{"compound": "cadmium selenogallate (CdGa2Se4)", "space_group": "P-42m, #111", "method": "MACE-MPA-0 (machine-learned potential)", "formation enthalpy [eV/atom]": -0.62}
{"compound": "indium gallium nitride (In2GaN3)", "space_group": "P3m1, #156", "system": "(11-20) surface, 3.4 Å thick layer", "method": "DFT-PBE", "ionization energy [eV]": 5.48}
{"compound": "AgAuPdSn intermetallic", "space_group": "Pmn21, #31", "system": "(100) surface, 7.0 Å thick layer", "method": "AM05", "calculated band gap [eV]": 0.00}
{"compound": "orthorhombic SrCuO2", "system": "(001) surface, 4.0 Å thick layer", "method": "DFT-PBE", "mean nearest-neighbour (NN) spacing [Å]": 1.995, "slab thickness between the outermost nuclei [Å]": 2.376, "separation of the closest pair of atoms [Å]": 1.831}